DFT results

- Y2CrSbO7 (Imma): HSE06 hybrid DFT HSE06 Young's modulus 286 GPa, shear modulus μ 113.7 GPa, bulk modulus calculated with the HSE06 hybrid functional 195 GPa
- Cs3OBr (P6_3/mmc): HSE06 hybrid DFT computed smallest direct gap 3.01 eV
- Co3ZnC (Pm-3m): r2SCAN meta-GGA magnetization M 0.00 μ_B/atom
- Sb2TeSe2 (R3m): G0W0 with spin-orbit coupling computed bandgap 0.28 eV
- ScTi3N4 (Cmmm): PBEsol+DMFT at 600 K with a fixed double counting, paramagnetic paramagnetic DMFT band gap 0.0 eV, mass renormalisation factor within DMFT 1.19, coefficient of the T-linear electronic heat capacity per formula unit in DMFT 9.0 mJ/(mol K²), largest single-axis instantaneous local moment from dynamical mean-field theory 1.44 Bohr magnetons, largest dynamically screened local magnetic moment along a single axis in the paramagnetic phase (DMFT) 0.11 Bohr magnetons
- NbNiGe (Pnma), (013) surface, ISPIN = 1: r2SCAN meta-GGA vacuum work function 4.39 eV
- Ta3Al2Si4 (Fddd), (331) surface: r2SCAN meta-GGA vacuum work function 4.36 eV
- KMo2(P2O7)2 (P-1): r²SCAN+U max. atomic moment 1.77 Bohr magnetons, saturation magnetization 0.00 T, energy gain of the FM state over the most stable alternative spin configuration -1 meV per magnetic atom
- LiMoO(PO4) (P-1): r²SCAN+DMFT at 600 K share of a single magnetic ion species in the poorer gap edge's states by dynamical mean field theory (DMFT) 34 %
- ScGaO3 (C2/m): HSE06 hybrid DFT computed bandgap 5.33 eV
- CdSnSb2 (I-42d), (103) surface: r2SCAN meta-GGA γ_surf 0.51 J/m2
- Rb2LiRuH6 (P-3m1), (10-10) surface: r2SCAN meta-GGA ionization energy 3.07 eV
- Li4InF7 (P-1): the RPA on formation and cohesion (on r²SCAN's orbitals) RPA cohesive energy 4.03 eV/atom
- ZnRuO4 (P2/c), ISPIN = 1: r2SCAN meta-GGA density ρ 6.05 g/cc, energy of cohesion 4.28 eV/atom, DOS(EF) 0.585 per eV per atom
- GeSi2As3 (C2/m): rev-vdW-DF2 E_form -0.06 eV/atom
- Mg2Ga2Se5 (P-3m1): r²SCAN+rVV10 magnetization M 0.00 μ_B/atom
- Na2Zn2Si2O7 (C222_1): r2SCAN meta-GGA density ρ 3.59 g/cc, formation energy with respect to competing phases 8 meV per atom, energy of cohesion 5.05 eV/atom
- HfMoMn (Imma), double counting: fixed, kelvin: 600: r²SCAN+DMFT at 600 K with a fixed double counting, paramagnetic paramagnetic DMFT band gap 0.0 eV
- NiAs-type CrSe (P63/mmc), (10-12) surface: r2SCAN meta-GGA γ_surf 0.57 J/m2
- V2Mn3Ga (P-3m1): r2SCAN meta-GGA shear modulus μ 77 GPa, Young's modulus of elasticity 179 GPa
- Zr4InC3 (P63/mmc): r2SCAN meta-GGA V/N 15.8 Å³/atom
- Mn3Fe2Si3 (P6_3/mcm): r2SCAN meta-GGA magnetization M 1.61 μ_B/atom
- cuspidine-type Gd4Ga2O9: r2SCAN meta-GGA (remark: not an altermagnet, but too close in energy to one to be ranked) spin polarisation of the current along its most favourable direction 0.00 %, max. AM spin splitting 0.00 eV, average altermagnetic spin splitting 0.000 eV
- LiCaSb (Pnma): r2SCAN meta-GGA density ρ 3.80 g/cc, formation energy with respect to competing phases -85 meV per atom, energy of cohesion 3.18 eV/atom